## Si, Si interstitial (Si_i), net spin 1 μB at charge +1 and 0 μB at charge 0, in a metastable form at charge +1
DD-r²SCAN results
remark: one charge is never the lowest (negative U); one vibration describes it poorly; such values missed their lab check
Huang Rhys factor (charge +1, from the geometry of charge 0): 28
effective phonon energy (charge +1, along the +1/0 configuration coordinate): 13 meV
Huang Rhys factor (charge 0, from the geometry of charge +1): 28
effective phonon energy (charge 0, along the +1/0 configuration coordinate): 16 meV
emission width at 0 K (electron capture at charge +1): 0.13 eV

## In on P's site near the interface of Al2O3 on In-terminated InP(001), 7.8 Å into the InP from interface 2, the lower cation-terminated (001) face of InP against Al2O3, at a site bonded to 4 In
HISS results
remark: one site in one model; a metastable level in HSE06; includes a wider rearrangement of the stack; the same calculation in HSE06 missed its lab check
transition level above valence band of InP (+3/+2): 0.12 eV

## NbP [I41md], free-standing 1.09 nm thick (112) film, 10 atomic layers, unlike faces with the top one Nb-terminated, with 3.4 Cl atoms/nm² adsorbed in an ordered layer on the top face, 300 K, current along [11-1]
PBEsol on rescaled r²SCAN geometries results
remark: not checked against measurements; functionals differ widely on its moments
ballistic conductance per width: 2.74 G₀/nm
ballistic conductance per cross-sectional area: 0.195 ×10¹⁵ S/m²
ratio to the bulk's ballistic conductance per area: 5.08
ratio to the bulk's conductivity (at the same constant relaxation time): 3.00
ratio to the clean film's ballistic conductance (along the same crystal direction): 1.15

## a-InGaO (In:Ga = 2:1), In atom (with a share of the trapped electrons; neighbours O at 2.15, 2.26 and 2.31 Å; nearest metal Ga at 2.86 Å; 1.5 Å from the defect) at an O vacancy (charge 0; the missing O was bonded to 1 In and 2 Ga; nearest metals In at 1.5 Å, Ga at 1.9 Å, In at 3.2 Å, Ga at 3.2 Å and Ga at 3.4 Å)
r²SCAN results
remark: not checked against measurements; a learned potential made the glass; includes a lasting rearrangement of the glass; with the core hole its sign may differ
initial-state In 1s binding-energy shift (relative to its element's mean in the defect-free film): 0.42 eV
initial-state In 1s binding-energy shift (relative to the same atom without the defect): 0.04 eV